DFT results

## Ga2AlInSb4 [Pm, No. 6]
DFT-r2SCAN results
remark: doubtful: it includes the strain energy of another functional's geometry
E_mix (ref. GaAlSb2 and GaInSb2, both R3m): 2.990 meV/atom